Computed values

compound & symmetry & system & functional & result & measured \\
\hline
Si$_9$O$_4$N$_6$ & No. 4 & neutral N vacancy (V$_{N}$), under nitrogen-rich conditions & DFT-r2SCAN & formation energy 5.90 eV & - \\
PdO$_2$ & No. 164 & - & optB86b-vdW & density 6.68 g/cm³; energy above competing phases 14 meV/atom & PdO2 (rutile, P42/mnm): density = 7.44 g/cm³ (powder, pycnometric) \\
Ba2TaNbC2N2 & Pmma & - & DFT-r2SCAN & bulk modulus 116 GPa & - \\
NaTi9Ta4NS25 & P3 & - & DFT-r2SCAN & formation energy -1.41 eV/atom & - \\
Pr$_{13}$In$_4$As$_{10}$ & No. 71 & - & r2SCAN+rVV10 & bulk modulus 70 GPa & - \\
Cs$_8$Sn$_7$TeI$_8$O$_{48}$ & No. 143 & - & DFT-r2SCAN & formation energy -1.10 eV/atom & - \\
HfFe6Sn6 & P6/mmm & - & DFT-r2SCAN & largest atomic moment 2.70 μB; magnetisation 0.00 T; size of the spin polarisation at Fermi level 0.00 %; lead of parallel spins over the best other order -10 meV per magnetic atom & - \\
Ca$_4$Bi$_2$O & No. 62 & - & DFT-r2SCAN & volume 26.5 Å³/atom & - \\
ZrSiSb & No. 139 & (114) facet & DFT-r2SCAN & surface energy 1.08 J/m2 & - \\
ZnPtSe2 & P42/mmc & - & r2SCAN+rVV10 & density 7.91 g/cm³; energy above competing phases 117 meV/atom; cohesive energy 3.79 eV/atom & - \\
Gd2CrMo2O12 & Pba2 & (110) surface & the study of adsorption in HSE06+D4 (starting from r2SCAN's structures) & adsorption energy of H by HSE06+D4 -1.46 eV & - \\
MgCd$_4$O$_5$ & No. 12 & (31$\bar{2}$) facet & DFT-r2SCAN & ionization energy 5.01 eV & - \\
Sr3Ni4 & P31m & - & r2SCAN+rVV10 & volume 25.9 Å³/atom & - \\
In$_2$Al$_4$As$_6$H & No. 1 & - & r2SCAN+rVV10 & net magnetic moment 0.00 μB/atom & - \\
CdZnSeS & No. 16 & - & DFT-r2SCAN & hole mass in the heaviest direction 0.92 mₑ; holes' distance to the next band at their edge 0.08 eV; holes' least distance to the next band, among the states near their edge 0.01 eV; distance from the holes' edge to the other spin's 0.00 eV & - \\
Ca2Al2Ge2Te & P63/mmc & - & DFT-r2SCAN & bulk modulus 56 GPa & - \\
Bi$_2$ZnS$_4$ & No. 227 & - & DFT-HSE06 & computed least direct gap 1.98 eV & - \\
NiTi2O6 & P42/mnm & - & DFT-r2SCAN & density 4.70 g/cm³; energy above competing phases 91 meV/atom; cohesive energy 5.88 eV/atom & - \\
InAlSb$_2$ & No. 122 & H interstitial defect (H$_{i}$) & r2SCAN, against HSE06's band edges & defect's donor level, below the conduction-band bottom 0.64 eV; defect's acceptor level, above the valence-band top 0.57 eV; defect's deepest level, from the nearer band edge 0.57 eV; formation energy of interstitial H⁺ at the valence-band top 1.36 eV & - \\
Pd$_2$AuIn & No. 123 & - & DFT-r2SCAN & volume 16.6 Å³/atom & - \\
Sc$_2$ZrNi$_2$CuSn$_3$ & No. 44 & - & DFT-r2SCAN & volume 19.4 Å³/atom & - \\
KBa$_2$As & No. 63 & - & r2SCAN+rVV10 & volume 44.2 Å³/atom & - \\
GdIn$_6$GaSe$_{20}$ & No. 1 & - & DFT-HSE06 & computed band gap 1.89 eV & - \\
Fe$_3$Pd$_5$ & No. 65 & (111) facet & DFT-r2SCAN & surface energy 1.78 J/m2 & - \\
Rb$_2$SiSb$_2$ & No. 72 & - & r2SCAN+rVV10 & formation energy -0.40 eV/atom & - \\
Ta3InC2S2 & R-3m & - & DFT-r2SCAN & density 9.91 g/cm³; energy above competing phases 13 meV/atom; cohesive energy 6.73 eV/atom; states at Fermi level 0.28 per eV per atom & - \\
PdTeO$_4$ & No. 65 & - & DFT-r2SCAN & net magnetic moment 0.00 μB/atom & - \\
Cs12Ag5BiAuTa5Te20Se4 & F222 & (010) surface & DFT-r2SCAN & surface energy 0.10 J/m2 & - \\
CaAgHgScO$_4$ & No. 10 & - & DFT-r2SCAN & computed band gap 2.36 eV & - \\
Ti$_9$O$_4$N$_7$ & No. 164 & - & DFT-r2SCAN & formation energy -2.30 eV/atom & - \\
CaPdAs & Pnma & - & r2SCAN+rVV10 & volume 19.4 Å³/atom & - \\
Sc33As8S32 & C2/m & - & r2SCAN+rVV10 & volume 19.9 Å³/atom & - \\